First-principles data

In on AlSb(001) by r2SCAN meta-GGA => interfacial energy γ 0.331 J/m^2
In/Si(111) contact by r2SCAN meta-GGA => interfacial energy γ 0.419 J/m^2
Tl/SiGe(110) contact by r2SCAN meta-GGA => interfacial energy γ 0.849 J/m^2
ErAs on InAs(110) by r2SCAN meta-GGA => interfacial energy γ 0.902 J/m^2
Lu/InP(001) contact by r2SCAN meta-GGA => interfacial energy γ -2.76 J/m^2
RhGe/InGaAs₂(110) contact by r2SCAN meta-GGA => interfacial energy γ 0.860 J/m^2
C₄₉-TiSi₂/Ga₂AsSb(001) contact by r2SCAN meta-GGA => interfacial energy γ 0.586 J/m^2
Ca/BAs(110) contact by r2SCAN meta-GGA => interfacial energy γ -2.79 J/m^2
La5Si3 on Ge(001) by r2SCAN meta-GGA => interfacial energy γ -0.726 J/m^2
Pd on InGaAs2(001) by r2SCAN meta-GGA => interfacial energy γ -0.883 J/m^2
TaSi2 on ZnSe(001) by r2SCAN meta-GGA => interfacial energy γ 1.49 J/m^2
NbSi2 on CdS(10-10) by r2SCAN meta-GGA => interfacial energy γ 1.51 J/m^2